Compound	System	Method	Remark	IR band intensity per simulation cell (sum over both field directions parallel to the surface) [km/mol]
H-saturated Si(100)-2×1 (two H per dimer, one on each Si)	band of the bend of SiH bonded to three Si (2 modes per cell) at the reacting site before the step Si-H* + Hf(NEtMe)4 → Si-NEtMe* + HfH(NEtMe)3, 1.2 nm² cell	GGA-PBEsol	not checked against measurements; rough, from few k-points	580
α-cristobalite SiO2(101) surface with 4.9 single silanol groups per nm²	band of the torsion of OH bonded to Si (the 3rd highest in wavenumber of 3 such; one mode per cell) at the reacting site after the step O-H* + SiMe2(NMe2)2 → O-SiMe(NMe2)2* + CH4, 1.6 nm² cell	GGA-PBEsol	not checked against measurements; the product may have lower forms; less sure, as it couples to atoms that were held; rough, from few k-points	140